Computed values

[rVV10] ScSiTe3 (space group P-31m): C13 = 12.76 GPa, C33 = 33.50 GPa, C44 = 10.34 GPa, ν_VRH = 0.252
[DFT-HSE06] tetragonal NbIn2 (space group P4/mmm, no. 123): C13 = 49.38 GPa, C33 = 244.2 GPa, C44 = 37.72 GPa, ν_VRH = 0.359, vL (polycrystal) = 4.188 km/s, transverse elastic wave velocity in the polycrystal = 1.962 km/s
[DFT-PBEsol] trigonal CsTaTeO6 (space group P312, no. 149): C13 = 17.63 GPa, C33 = 44.77 GPa, C44 = 11.73 GPa, ν_VRH = 0.318, vL (polycrystal) = 3.840 km/s, transverse elastic wave velocity in the polycrystal = 1.985 km/s
[DFT-PBEsol] rhombohedral LaHfN2 (space group R-3m, no. 166): C13 = 137.4 GPa, C33 = 380.1 GPa, C44 = 139.8 GPa, Drude plasma energy ħω_p averaged over directions = 5.380 eV, basal-plane Drude plasma energy ħω_p = 5.612 eV, c-axis Drude plasma frequency = 4.882 eV
[DFT-PBEsol] rhombohedral Ag3AuSe2 (space group R32, no. 155): C13 = 27.67 GPa, C33 = 76.17 GPa, C44 = 0.59 GPa, ν_VRH = 0.451
[N12] tetragonal ZnAc2O4 (space group I4/mmm, no. 139): C13 = 101.3 GPa, C33 = 239.0 GPa, C44 = 66.92 GPa, ν_VRH = 0.300, vL (polycrystal) = 4.976 km/s, transverse elastic wave velocity in the polycrystal = 2.660 km/s
[DFT-PBEsol] tetragonal Ba3STe2 (space group I4/mmm, no. 139): C13 = 10.89 GPa, C33 = 86.17 GPa, C44 = 12.67 GPa, ν_VRH = 0.262, vL (polycrystal) = 3.492 km/s, transverse elastic wave velocity in the polycrystal = 1.982 km/s
[DFT-PBEsol] trigonal Al6PAs4Sb (space group P3m1, no. 156): C13 = 35.35 GPa, C33 = 144.6 GPa, C44 = 29.54 GPa, ν_VRH = 0.276, Vickers hardness (empirical model) = 5.556 GPa, vL (polycrystal) = 5.723 km/s